At the r²SCAN+U level, Br9Cs3Li2Pu [P-3m1, trigonal] shows an energy above hull of 18 meV/atom and a density of 4.35 g/cm³.
According to r²SCAN+U, F6GdV [Fm-3m, cubic] has a mean Bader charge (Gd) of 2.39 e, a mean Bader charge (V) of 2.17 e and a mean Bader charge (F) of -0.76 e.
According to r²SCAN, Ni4PdTa [F-43m, cubic] has a reflectance (450 nm) of 56 %, a reflectance (550 nm) of 58 %, a reflectance (633 nm) of 64 % and a reflectance (650 nm) of 65 %.
At the r²SCAN level, CuGa3Y2 [Pmm2, orthorhombic] shows a mean Bader charge (Y) of 1.64 e, a mean Bader charge (Cu) of -0.79 e and a mean Bader charge (Ga) of -0.83 e.
At the r²SCAN level, FHKRb [R3m, rhombohedral] shows a hole mass (in the ab plane) of 3.7 m_e.
At the r²SCAN level, DyRe2 [P63/mmc] shows a states at Fermi level with spin-orbit coupling of 0.71 per eV per atom.
At the r²SCAN level, Ac2N6PaPu [P2_1/c, monoclinic] shows an electron mass (along b) of 3.0 m_e, an electron mass (at 20° from the normal to the bc plane) of 3.1 m_e and an electron mass (along [10−1]) of 15 m_e.
According to r²SCAN, IrLa2Sn3 [Cm, monoclinic] has a colour CIELAB (L*) of 77, a colour CIELAB (a*) of 2, a colour CIELAB (b*) of 2 and a colour CIELAB (C*) of 3.
According to r²SCAN, Co6NiRh [P-6m2] has a states at the Fermi level per eV per atom of its element (Co 3d) of 0.76, a states at the Fermi level per eV per atom of its element (Ni 3d) of 0.70 and a states at the Fermi level per eV per atom of its element (Rh 4d) of 0.64.
At the r²SCAN level, Zr5ZnSb3 [P63/mcm] shows a field gradient Vzz (Zn) of -0.72 ×10²¹ V/m², a field gradient's asymmetry (Zn) of 0.00, a quadrupole coupling size (Zn) of 2.13 MHz, a highest NQR line (Zn) of 0.640 MHz, a field gradient Vzz (Sb) of -5.68 ×10²¹ V/m² and a field gradient's asymmetry (Sb) of 0.80.
According to r²SCAN + SOC, P4SiSr4 [P-43n, cubic] has a r2SCAN gap with the coupling of 1.61 eV.
At the HSE level, Ag7CaF12 [Immm, orthorhombic] shows a sizes of the largest moments within atomic spheres (Ag) of 0.57 μB and a sizes of the largest moments within atomic spheres (F) of 0.11 μB.